Calculated properties

Task: estimate the DFT-PBEsol result for IrRuSrS6 (P312).
Answer: formation energy per atom -0.57 eV per atom

Task: estimate the hybrid DFT (HSE06) result for InRhO4 (P21/c).
Answer: V/N 11.5 A^3/atom

Q: What does SevenNet-0 (machine-learned potential) give for ZnBa2F6 (P-3m1) ([0001] axis strained uniaxially by -1.5%)?
A: The strain energy Es is 0.689 meV atom⁻¹ and the uniaxial stress σ (positive in tension) is -0.931 GPa.

Q: What does HSE06+D3(BJ) give for ZrHf2S4Te2 (P3m1)?
A: The near-Fermi-level density of states (DOS, window half-width ≈ 0.2 eV) is 0.152 states/eV per atom, the Voigt–Reuss–Hill shear modulus is 29.05 GPa, the Young's modulus E in the Hill approximation is 70.35 GPa, the stiffness matrix element C11 is 118.7 GPa, the stiffness matrix element C12 is 21.15 GPa and the stiffness matrix element C13 is 13.06 GPa.

Task: estimate the DFT (LDA) result for AlPtTa (F-43m).
Answer: computed lowest direct bandgap 0.530 eV

Q: What does SevenNet-0 (machine-learned potential) give for V2TiSiC4 (P3m1) (keeping the TiMo2SiC4 lattice) (remark: doubtful: it relaxed to a cell whose proportions differ from the given one's by over 8%; without LO-TO splitting)?
A: The top zone-centre optical mode is 633 cm^-1.

Task: estimate the DFT-PBEsol result for cubic ZrMnF6 ((001) plane strained biaxially by +1%).
Answer: maximum site-projected spin moment 4.353 μB, strain energy Es 1.899 meV atom⁻¹ and mean in-plane stress σ∥ (positive = tensile) 1.699 GPa

Task: estimate the WC result for Sn2Al3AgCa3 (P-62m).
Answer: V/N 22.9 A^3/atom